Computed values

| Formula | Symmetry | Case | Method | Remark | Result |
|---|---|---|---|---|---|
| ScAl | Pm-3m | scandium vacancy | DFT (r2SCAN) | - | ΔV_rel, 216-site supercell -10.6 Å3; shortest vacancy–Al distance 2.52 angstrom |
| pair of neutral Cl atoms in vacuum | - | lowest electronic state found, classical scattering, repulsive part of the potential, vs. center-of-mass energy | scalar-relativistic PBE0 | not checked against measurements | MTCS at 100 eV 3.29 Å²; MTCS at 300 eV 1.92 Å²; MTCS at 1000 eV 0.828 Å²; MTCS at 3000 eV 0.356 Å² |
| scission of surface-bound CH₂C(O)CHCCHC into surface-bound CCHCCHCO and CH₂ on Rh(111) | - | - | rev-vdW-DF2 | - | d_TS(C–C) of the breaking bond 1.86 angstrom; abs(ν_imag) at the TS, rigid slab 389 cm⁻¹; q_Bader(ads) at the TS -0.83 e; change in forward activation energy on including zero-point energy -0.10 eV |
| otherwise clean Si(001)-2×1 with an in-plane strain of −1.5% | - | reaction Cl* + H* → HCl(g) (recombinative desorption) at neighbouring atoms of two dimers in one row (Si-Cl and Si-H), 2.29 nm² surface cell | r²SCAN+rVV10 | a state with two lone dangling bonds may have a lower, spin-polarized form | change in the reaction energy on including ZPE, with the products fully separated -0.08 eV |
| CFCOH adsorbate on Ru(0001) | - | - | rev-vdW-DF2 | this method missed its lab check on binding energies | harmonic Gibbs free energy of adsorption at 10 Pa and 200 °C -3.04 eV; harmonic Gibbs free energy of adsorption at 10 Pa and 300 °C -2.75 eV; harmonic Gibbs free energy of adsorption at 10 Pa and 400 °C -2.47 eV |
| wurtzite AlN doped with 16.7% Y on the cation sites | - | (0001) film, biaxial strain ε = -3%, one Al₄₀Y₈N₄₈ quasirandom cell, lowest-lying unconstrained +P to −P path found, 48 f.u. | DFT (r2SCAN) | not checked against measurements | polarization switching barrier 59.3 meV per formula unit |
| clean W(110) | - | reaction [CH3S]* + MoCl5 → Cl* + [CH3S]MoCl4* at a full inhibitor layer of methanethiol (bound by MeSH → CH3S* + ½ H2; 8.1 per nm²), 1.48 nm² surface unit cell, gas-phase pressure of 10 Pa | transition-state theory on r²SCAN+rVV10 | not checked against measurements; a lower path may exist; a product has no bond to the surface, and might desorb; each molecule is taken to wait as the bound ion; from a constrained structure, not a true saddle; the adsorbed precursor is ionized, so this holds only at about one per cell; with estimated vibrations | log10 of the net rate per site in s⁻¹ at 250 °C, ignoring competing reactions -11.5; log10 of the net rate per site in s⁻¹ at 400 °C, ignoring competing reactions -6.4; log10 of the net rate per site in s⁻¹ at 550 °C, ignoring competing reactions -3.4 |
| alpha-Al₂O₃ | R-3c | aluminum self-interstitial, charge 0, spin 1/2, about C3 symmetry, nucleus: O with 4 Al at 1.81 to 2.02 Å, 1.81 Å from the atom with the most spin, mean of 3 alike | hybrid DFT (HSE06) | the state is in doubt | a_iso(¹⁷O) -79.8 MHz; ¹⁷O dipolar hyperfine coupling T (A∥ = a_iso + 2T) -7.95 MHz; site spin magnetisation (Voronoi-cell integration) 0.060 electrons; integrated s spin density inside the atomic PAW sphere 0.008 electrons; PAW-sphere p spin population of the atom 0.034 electrons |